Crystal  Space group  Theory  DOS effective mass of electrons m_de [m₀]  Valence-band DOS effective mass [m₀]  Minimum interband spacing to the next-higher band over near-edge electron states [eV]  Smallest principal value of the conduction-band effective mass tensor [m₀]  Maximum directional electron effective mass [m₀]  Absolute CBM offset between spin channels [eV]
SrPr2Sc2O7  #36  r²SCAN+rVV10  1.16  2.64  0.08  0.60  5.50  0.00